Computed values

phosphosilicate glass with one P to eight Si (modelled as Si32P4O74), one Kr atom, at one cell's bottleneck, in a ring of 11 Si, 1 P and 12 O atoms, centred 2.07 Å from the nearest atom of the undisturbed glass, closest contact Kr to O 2.65 Å
functional: r2SCAN+rVV10
remark: the glass is a bond-switching model
length of the hop over the barrier: 8.6 Å
largest net move of an atom of the glass in the hop over the barrier: 0.1 Å
barrier of that single hop from its shallower side (at coarser settings): 1.63 eV
barrier of that single hop from its deeper side (at coarser settings): 1.75 eV

glassy Al2SiO5, one H2O molecule, at one cell's bottleneck, centred 1.8 Å from the nearest atom of the undisturbed glass, closest contact H to O 1.56 Å
functional: r2SCAN+rVV10
remark: a learned potential made the glass; bonds of the glass change; for the intact gas, which may also react with the glass
length of the hop over the barrier: 1.2 Å
largest net move of an atom of the glass in the hop over the barrier: 1.1 Å
barrier of that single hop from its shallower side (at coarser settings): 0.19 eV
barrier of that single hop from its deeper side (at coarser settings): 1.39 eV

organosilicate glass (SiCOH) with two methyl groups to three Si (modelled as Si27C18O45H54), one Ne atom, at one cell's bottleneck, centred 1.65 Å from the nearest atom of the undisturbed glass, closest contact Ne to H 2.28 Å
functional: r2SCAN+rVV10
remark: the glass is a bond-switching model; the top is approximate, as no saddle converged
length of the hop over the barrier: 2.7 Å
largest net move of an atom of the glass in the hop over the barrier: 0.7 Å
barrier of that single hop from its shallower side (at coarser settings): 0.00 eV
barrier of that single hop from its deeper side (at coarser settings): 0.11 eV

compacted amorphous SiO2, one Ar atom, at one cell's bottleneck, in a ring of 10 Si and 10 O atoms, centred 1.99 Å from the nearest atom of the undisturbed glass, closest contact Ar to O 2.53 Å
functional: r2SCAN+rVV10
remark: the glass is a bond-switching model
length of the hop over the barrier: 5.4 Å
largest net move of an atom of the glass in the hop over the barrier: 0.3 Å
barrier of that single hop from its shallower side (at coarser settings): 1.44 eV
barrier of that single hop from its deeper side (at coarser settings): 2.29 eV

hydrogenated amorphous silicon carbonitride (a-SiCN:H, 21 at.% H, Si46N32C26H28 cell), one Ne atom, at one cell's bottleneck, in a ring of 9 Si, 4 C and 5 N atoms, centred 1.45 Å from the nearest atom of the undisturbed glass, closest contact Ne to H 1.82 Å
functional: r2SCAN+rVV10
remark: the glass is a bond-switching model
length of the hop over the barrier: 5.7 Å
largest net move of an atom of the glass in the hop over the barrier: 0.2 Å
barrier of that single hop from its shallower side (at coarser settings): 0.85 eV
barrier of that single hop from its deeper side (at coarser settings): 1.13 eV

hydrogenated amorphous carbon (a-C:H, 36 at.% H, C96H54 cell), one HF molecule, at one cell's bottleneck, in a ring of 27 C atoms, centred 1.53 Å from the nearest atom of the undisturbed glass, closest contact H to H 1.69 Å
functional: r2SCAN+rVV10
remark: the glass is a bond-switching model
length of the hop over the barrier: 3.9 Å
largest net move of an atom of the glass in the hop over the barrier: 0.5 Å
barrier of that single hop from its shallower side (at coarser settings): 0.48 eV
barrier of that single hop from its deeper side (at coarser settings): 0.87 eV

glassy ZrO2, one N2 molecule, at one cell's bottleneck, in a ring of 5 Zr and 5 O atoms, centred 1.2 Å from the nearest atom of the undisturbed glass, closest contact N to O 2.25 Å
functional: r2SCAN+rVV10
remark: a learned potential made the glass; bonds of the glass change; for the intact gas, which may also react with the glass; a lower path may be missing
length of the hop over the barrier: 3.4 Å
largest net move of an atom of the glass in the hop over the barrier: 1.5 Å
barrier of that single hop from its shallower side (at coarser settings): 1.05 eV
barrier of that single hop from its deeper side (at coarser settings): 2.33 eV

a-SiC:H with 42 at.% H (modeled as Si40C44H60), one HF molecule, at one cell's bottleneck, centred 1.13 Å from the nearest atom of the undisturbed glass, closest contact H to H 1.68 Å
functional: r2SCAN+rVV10
remark: the glass is a bond-switching model
length of the hop over the barrier: 0.8 Å
largest net move of an atom of the glass in the hop over the barrier: 0.4 Å
barrier of that single hop from its shallower side (at coarser settings): 0.00 eV
barrier of that single hop from its deeper side (at coarser settings): 0.07 eV

glassy Si4O5N2, one HF molecule, at one cell's bottleneck, in a ring of 6 Si, 1 N and 5 O atoms, centred 2.11 Å from the nearest atom of the undisturbed glass, closest contact H to O 1.55 Å
functional: r2SCAN+rVV10
remark: a learned potential made the glass; for the intact gas, which may also react with the glass
length of the hop over the barrier: 4.0 Å
largest net move of an atom of the glass in the hop over the barrier: 0.1 Å
barrier of that single hop from its shallower side (at coarser settings): 0.82 eV
barrier of that single hop from its deeper side (at coarser settings): 0.86 eV

amorphous silicon oxycarbide with 9% C and no H (modelled as Si42C10O64), one H2 molecule, at one cell's bottleneck, in a ring of 9 Si and 9 O atoms, centred 2.41 Å from the nearest atom of the undisturbed glass, closest contact H to O 2.11 Å
functional: r2SCAN+rVV10
remark: the glass is a bond-switching model
length of the hop over the barrier: 5.4 Å
largest net move of an atom of the glass in the hop over the barrier: 0.0 Å
barrier of that single hop from its shallower side (at coarser settings): 0.21 eV
barrier of that single hop from its deeper side (at coarser settings): 0.24 eV

B- and P-doped silica glass with B:P:Si = 3:2:14 (simulated as Si28B6P4O75), one Ne atom, at one cell's bottleneck, in a ring of 7 Si, 1 B, 3 P and 11 O atoms, centred 2.42 Å from the nearest atom of the undisturbed glass, closest contact Ne to O 2.53 Å
functional: r2SCAN+rVV10
remark: the glass is a bond-switching model
length of the hop over the barrier: 4.1 Å
largest net move of an atom of the glass in the hop over the barrier: 0.3 Å
barrier of that single hop from its shallower side (at coarser settings): 0.18 eV
barrier of that single hop from its deeper side (at coarser settings): 0.29 eV

glassy Si3N4, one Ne atom, at one cell's bottleneck, in a ring of 5 Si and 5 N atoms, centred 1.18 Å from the nearest atom of the undisturbed glass, closest contact Ne to N 2.20 Å
functional: r2SCAN+rVV10
remark: a learned potential made the glass; bonds of the glass change
length of the hop over the barrier: 3.9 Å
largest net move of an atom of the glass in the hop over the barrier: 0.2 Å
barrier of that single hop from its shallower side (at coarser settings): 1.37 eV
barrier of that single hop from its deeper side (at coarser settings): 1.63 eV